Calculated properties

compound & space group & case & method & maximum directional lattice thermal conductivity at 300 K from the Boltzmann transport equation with r2SCAN [W/m-K] & average lattice thermal conductivity κL at 300 K without isotope scattering (Boltzmann transport equation, r2SCAN) [W/m-K] & four-phonon scattering rate of heat-carrying phonons normalized to their total rate at 300 K (Boltzmann equation, r2SCAN functional) [%] & mean free path above which phonons carry half of the heat at 300 K (Boltzmann transport, r²SCAN) [nm] & aa component of the lattice thermal conductivity tensor at 300 K (BTE with r2SCAN force constants) [W/m-K] & phonon thermal conductivity along b at 300 K from r²SCAN Boltzmann transport calculations [W/m-K] \\
\hline
LiZn2GaO4 & I-42m & temperature: 300 & r2SCAN & 28.55 & 25.88 & 6.8 & 103.6 & 22.31 & 22.31 \\